Computed values

crystal; space group; functional; result
intermetallic TmMgIn; P-62m; r2SCAN meta-GGA; "modulus of elasticity in shear 46.1 GPa; tensile modulus 110 GPa; Poisson's ratio ν 0.20; calculated density 6.96 g/cc; bulk modulus −V(∂P/∂V) 60.6 GPa; A^U 0.19"
intermetallic ScMgZn4; P6/mmm; r2SCAN meta-GGA; compression modulus 72 GPa
potassium silver nickel chloride K3Ag2NiCl8; P-3m1; r2SCAN+U+rVV10; "Ag atomic magnetic moment μ(Ag) -0.12 Bohr magnetons; Ni atomic magnetic moment μ(Ni) 1.48 Bohr magnetons"
intermetallic Sc2Rh3Pt3; Pmmm; r2SCAN meta-GGA; "shortest Sc–Rh bond length 2.75 angstrom; shortest Rh–Pt bond length 2.76 angstrom; minimum Pt–Pt interatomic distance 2.78 angstrom"
intermetallic BaSr8Ca2; C2/m; r2SCAN meta-GGA; "shortest Sr–Ca bond length 3.86 angstrom; minimum Sr–Sr interatomic distance 3.91 angstrom; shortest Ba–Sr bond length 4.28 angstrom"
Fe4Co5; I4/mmm; r2SCAN meta-GGA; "resistivity × MFP, worst axis 10.2 ×10⁻¹⁶ Ω m²; spin polarization of the current 74 %"
MgIrGa; P-6m2; r2SCAN meta-GGA; "iridium 5d occupation number per atom 8.3; occupied Ir 5d band center relative to the Fermi level -2.62 eV; gallium 4s occupation number per atom 1.3; occupied Ga 4s band center relative to the Fermi level -7.01 eV; gallium 4p occupation number per atom 2.5; occupied Ga 4p band center relative to the Fermi level -3.87 eV"
intermetallic Ni8Ru; I4/mmm; r2SCAN meta-GGA; "minimum Ni–Ni interatomic distance 2.46 angstrom; shortest Ni–Ru bond length 2.51 angstrom"